Simulation summary

corundum (Al2O3), Au in an interstitial position, spin state with total moment 1 μB for defect charge 0 and 0 μB for defect charge -1 / HISS (remark: one charge is never the lowest (negative U)) / mass-weighted displacement ΔQ between charge states 0 and -1 5.96 amu^½ Å / ΔR_max between charge states 0 and -1 0.66 Å
β-Si3N4 [#176], Rh in an interstitial position, spin state with total moment 2 μB for defect charge +1 and 1 μB for defect charge 0 / hybrid DFT (HSE06) / mass-weighted displacement ΔQ between charge states +1 and 0 1.40 amu^½ Å / ΔR_max between charge states +1 and 0 0.21 Å
monoclinic HfO2 [#14], vacancy on the O sublattice neighboring F on the O site, on O bonded to 3 Hf at 2.08 Å on average and O bonded to 3 Hf at 2.08 Å on average, magnetization 1 μB per cell at charge +2 and 0 μB per cell at charge +1, not the lowest-energy form at charge +1 / DD-r²SCAN (remark: the pair isn't bound at some charges) / mass-weighted displacement ΔQ between charge states +2 and +1 3.39 amu^½ Å / ΔR_max between charge states +2 and +1 0.16 Å
diamond cubic Si, vacancy, spin state with total moment 1 μB for defect charge +1 and 0 μB for defect charge 0 / HISS (remark: the spin is unsure; may be wrong, to judge by measurements) / mass-weighted displacement ΔQ between charge states +1 and 0 6.06 amu^½ Å / ΔR_max between charge states +1 and 0 0.48 Å
alpha-quartz SiO2, H in an interstitial position neighboring B on the Si site, spin state with total moment 1 μB for defect charge -1 and 0 μB for defect charge -2 / HISS (remark: one charge is never the lowest (negative U); it has rearranged away from the named sites; the pair isn't bound at some charges) / mass-weighted displacement ΔQ between charge states -1 and -2 4.54 amu^½ Å / ΔR_max between charge states -1 and -2 0.61 Å
wurtzite GaN [#186], vacancy on the N sublattice neighboring Cd on the Ga site, spin state with total moment 1 μB for defect charge +1 and 0 μB for defect charge 0 / DFT (r2SCAN) (remark: one charge is never the lowest (negative U)) / mass-weighted displacement ΔQ between charge states +1 and 0 3.12 amu^½ Å / ΔR_max between charge states +1 and 0 0.19 Å
4H-SiC [P63mc], Hg on Si's site, on the hexagonal site of Si, net spin 1 μB at charge -1 and 0 μB at charge -2 / HISS / mass-weighted displacement ΔQ between charge states -1 and -2 1.18 amu^½ Å / ΔR_max between charge states -1 and -2 0.07 Å
α-Ge, H in an interstitial position, spin magnetic moments of 1 and 0 μB in charge states 0 and -1, respectively, metastable in charge state 0 / hybrid DFT (HSE06) (remark: one charge is never the lowest (negative U)) / mass-weighted displacement ΔQ between charge states 0 and -1 2.34 amu^½ Å / ΔR_max between charge states 0 and -1 0.17 Å
zinc-blende Si0.5Ge0.5 [#216], Ta on the Si site, alloy with ordered site occupancy, spin-only moment 1 μ_B at charge state 0, 2 μ_B at charge state -1 / HISS / mass-weighted displacement ΔQ between charge states 0 and -1 0.79 amu^½ Å / ΔR_max between charge states 0 and -1 0.02 Å
missing O atom near the interface of amorphous HfO2 with amorphous In3GaZn2O8, site with 2 Hf, 1 In and 1 Zn neighbors in amorphous HfO2, 0.4 Å away from interface 1 / hybrid DFT (HSE06) (remark: one site in one model; includes a wider rearrangement of the stack; not converged with the cell's size; a lower structure may be missing; this method missed its lab check; includes rebonding) / mass-weighted displacement ΔQ between charge states +2 and 0 28.7 amu^½ Å
an O vacancy near the interface of HfO2/SiO2 on Si(001), 0.1 Å into the amorphous HfO2 from interface 2, the first interface of SiO2 with HfO2, at a site bonded to 2 Hf + 1 Si / hybrid DFT (HSE06) (remark: one site in one model; one charge is only metastable; the glass itself may hold the carrier; the defect moves or rebonds away from this site; includes a wider rearrangement of the stack; not converged with the cell's size; a lower structure may be missing; this method missed its lab check; includes rebonding) / mass-weighted displacement ΔQ between charge states +2 and +1 11.6 amu^½ Å